Calculated properties

C15 LaIr2, uniaxial ε_[110] = +2.4%, ε⊥ = 0; LDA (remark: doubtful); DOS near EF (about ±0.2 eV) 0.590 states/eV per atom